Calculated properties

We ran DFT-HSE06 on the (1 1 0) facet of tetragonal O6SbSnV (P4_2nm, #102) (terminated by 3 O, with Sn2V2Sb2O6 beneath, from the bulk band edges) and found that its electron affinity is 4.68 eV.